{"compound": "As₂CaS₄", "space_group": "P1, #1", "method": "r2SCAN+rVV10", "V/N [Å³ per atom]": 24}